Formula & Space group & Functional & Result \\
\hline
La₅Sn₂Sb & I4/mcm, no. 140 & DFT (r2SCAN) & electron occupation of the 5p subshell per tin atom 2.8; band center ε_5p − EF of occupied Sn states -1.75 eV; electron occupation of the 5s subshell per antimony atom 1.5; band center ε_5s − EF of occupied Sb states -9.30 eV; electron occupation of the 5p subshell per antimony atom 3.7; band center ε_5p − EF of occupied Sb states -2.59 eV \\
Cu2CoF9 & C2/m & r²SCAN+U & electron occupation of the 3d subshell per copper atom 8.6; DOS-weighted average of E − E_VBM over occupied Cu 3d states -3.30 eV; electron occupation of the 3d subshell per cobalt atom 6.6; DOS-weighted average of E − E_VBM over occupied Co 3d states -4.43 eV; electron occupation of the 2p subshell per fluorine atom 5.6; DOS-weighted average of E − E_VBM over occupied F 2p states -2.14 eV \\
MoFeGe & F-43m, no. 216 & DFT (r2SCAN) & electron occupation of the 4p subshell per germanium atom 3.0; DOS-weighted average of E − E_VBM over occupied Ge 4p states -3.35 eV \\
WMo₂Te₄Se₂ & P-6m2, no. 187 & r²SCAN+rVV10 & electron occupation of the 5d subshell per tungsten atom 4.9; DOS-weighted average of E − E_VBM over occupied W 5d states -3.22 eV; electron occupation of the 4d subshell per molybdenum atom 5.5; DOS-weighted average of E − E_VBM over occupied Mo 4d states -2.23 eV; electron occupation of the 5s subshell per tellurium atom 1.8; DOS-weighted average of E − E_VBM over occupied Te 5s states -11.26 eV \\
NaLi₂I₂Br & Cmc2₁, no. 36 & r²SCAN+rVV10 & electron occupation of the 5p subshell per iodine atom 5.7; DOS-weighted average of E − E_VBM over occupied I 5p states -0.74 eV; electron occupation of the 4p subshell per bromine atom 5.8; DOS-weighted average of E − E_VBM over occupied Br 4p states -1.57 eV \\
Y3PtO & Cmcm & DFT (r2SCAN) & electron occupation of the 4d subshell per yttrium atom 1.9; band center ε_4d − EF of occupied Y states -2.24 eV; electron occupation of the 5d subshell per platinum atom 8.9; band center ε_5d − EF of occupied Pt states -3.64 eV; electron occupation of the 2p subshell per oxygen atom 4.9; band center ε_2p − EF of occupied O states -5.58 eV \\
Zr₄InBi₂ & I-42d, no. 122 & DFT (r2SCAN) & electron occupation of the 6s subshell per bismuth atom 1.6; band center ε_6s − EF of occupied Bi states -11.68 eV; electron occupation of the 6p subshell per bismuth atom 3.5; band center ε_6p − EF of occupied Bi states -3.38 eV \\
Y₄Ru₃Cu & P4/mmm, no. 123 & DFT (r2SCAN) & electron occupation of the 4d subshell per yttrium atom 2.1; band center ε_4d − EF of occupied Y states -1.89 eV; electron occupation of the 4d subshell per ruthenium atom 7.5; band center ε_4d − EF of occupied Ru states -1.52 eV; electron occupation of the 3d subshell per copper atom 9.7; band center ε_3d − EF of occupied Cu states -3.08 eV \\
Ag₂Pd(NO₂)₄ & P2₁/c, no. 14 & DFT (r2SCAN) & electron occupation of the 2p subshell per oxygen atom 4.4; DOS-weighted average of E − E_VBM over occupied O 2p states -4.45 eV \\
Y₂NbIr₄Ga₃ & P-4m2, no. 115 & DFT (r2SCAN) & electron occupation of the 4s subshell per gallium atom 1.1; band center ε_4s − EF of occupied Ga states -7.36 eV; electron occupation of the 4p subshell per gallium atom 2.3; band center ε_4p − EF of occupied Ga states -3.39 eV \\
Cs₃PaPu₃Se₈ & R-3m, no. 166 & r²SCAN+rVV10 & electron occupation of the 5p subshell per cesium atom 6.0; DOS-weighted average of E − E_VBM over occupied Cs 5p states -9.58 eV; electron occupation of the 6d subshell per protactinium atom 2.4; electron occupation of the 5f subshell per protactinium atom 1.8; DOS-weighted average of E − E_VBM over occupied Pa 5f states -1.08 eV; electron occupation of the 6d subshell per plutonium atom 2.0 \\
LaYPt2Si2 & P-3m1 & DFT (r2SCAN) & electron occupation of the 5d subshell per platinum atom 8.9; band center ε_5d − EF of occupied Pt states -3.82 eV; electron occupation of the 3p subshell per silicon atom 3.0; band center ε_3p − EF of occupied Si states -2.93 eV \\
MgRhGe & Pnma, no. 62 & DFT (r2SCAN) & electron occupation of the 4d subshell per rhodium atom 8.5; band center ε_4d − EF of occupied Rh states -2.87 eV; electron occupation of the 4s subshell per germanium atom 1.5; band center ε_4s − EF of occupied Ge states -9.35 eV; electron occupation of the 4p subshell per germanium atom 3.3; band center ε_4p − EF of occupied Ge states -3.71 eV \\
La₆Co₂Au & Immm, no. 71 & DFT (r2SCAN) & electron occupation of the 5d subshell per gold atom 9.5; band center ε_5d − EF of occupied Au states -4.71 eV \\
Cs₂GaTiCl₆ & Immm, no. 71 & r²SCAN+U+rVV10 & electron occupation of the 5p subshell per cesium atom 6.0; DOS-weighted average of E − E_VBM over occupied Cs 5p states -7.67 eV; electron occupation of the 4s subshell per gallium atom 1.9; DOS-weighted average of E − E_VBM over occupied Ga 4s states -2.86 eV; electron occupation of the 4p subshell per gallium atom 0.9; electron occupation of the 3d subshell per titanium atom 2.4 \\
Ba₂LaTi₂O₇ & I4/mmm, no. 139 & r²SCAN+U & electron occupation of the 3d subshell per titanium atom 2.0; band center ε_3d − EF of occupied Ti states -5.18 eV; electron occupation of the 2p subshell per oxygen atom 5.0; band center ε_2p − EF of occupied O states -5.16 eV \\
Tl₃Y₂BiS₆ & C2/m, no. 12 & r²SCAN+rVV10 & electron occupation of the 6p subshell per bismuth atom 2.1; electron occupation of the 3p subshell per sulfur atom 4.7; DOS-weighted average of E − E_VBM over occupied S 3p states -2.54 eV \\
Cu₃ZnW₄O₁₆ & P1, no. 1 & r²SCAN+U & electron occupation of the 3d subshell per copper atom 9.1; DOS-weighted average of E − E_VBM over occupied Cu 3d states -3.29 eV; electron occupation of the 3d subshell per zinc atom 9.9; DOS-weighted average of E − E_VBM over occupied Zn 3d states -4.34 eV; electron occupation of the 5d subshell per tungsten atom 3.0; DOS-weighted average of E − E_VBM over occupied W 5d states -4.42 eV \\
ZrTa₆Sn₆ & P6/mmm, no. 191 & DFT (r2SCAN) & electron occupation of the 5p subshell per tin atom 2.8; band center ε_5p − EF of occupied Sn states -3.48 eV \\
strontium lanthanum gallate (SrLaGaO₄) & Cmcm, no. 63 & DFT (r2SCAN) & electron occupation of the 5d subshell per lanthanum atom 1.2; DOS-weighted average of E − E_VBM over occupied La 5d states -1.94 eV; electron occupation of the 4f subshell per lanthanum atom 0.2; DOS-weighted average of E − E_VBM over occupied La 4f states -1.18 eV; electron occupation of the 4s subshell per gallium atom 0.5; DOS-weighted average of E − E_VBM over occupied Ga 4s states -5.77 eV \\
Ti₃VGa₂ & P-3m1, no. 164 & DFT (r2SCAN) & electron occupation of the 3d subshell per titanium atom 2.9; band center ε_3d − EF of occupied Ti states -1.54 eV; electron occupation of the 3d subshell per vanadium atom 3.9; band center ε_3d − EF of occupied V states -1.39 eV; electron occupation of the 4s subshell per gallium atom 1.2; band center ε_4s − EF of occupied Ga states -6.92 eV \\
Sc₂MgPd₄Ga & R-3m, no. 166 & DFT (r2SCAN) & electron occupation of the 3d subshell per scandium atom 1.7; band center ε_3d − EF of occupied Sc states -2.67 eV; electron occupation of the 4d subshell per palladium atom 9.4; band center ε_4d − EF of occupied Pd states -3.52 eV; electron occupation of the 4s subshell per gallium atom 1.2; band center ε_4s − EF of occupied Ga states -6.78 eV \\
C₁₃H₁₆N₂O₄ & P2₁, no. 4 & r²SCAN+rVV10 & electron occupation of the 2p subshell per carbon atom 2.7; DOS-weighted average of E − E_VBM over occupied C 2p states -5.52 eV; electron occupation of the 1s subshell per hydrogen atom 0.7; DOS-weighted average of E − E_VBM over occupied H 1s states -5.81 eV; electron occupation of the 2p subshell per oxygen atom 4.7; DOS-weighted average of E − E_VBM over occupied O 2p states -3.72 eV \\
MoNi2Rh & Pmm2 & DFT (r2SCAN) & electron occupation of the 4d subshell per molybdenum atom 5.2; band center ε_4d − EF of occupied Mo states -3.32 eV; electron occupation of the 3d subshell per nickel atom 8.8; band center ε_3d − EF of occupied Ni states -2.18 eV; electron occupation of the 4d subshell per rhodium atom 8.2; band center ε_4d − EF of occupied Rh states -3.45 eV \\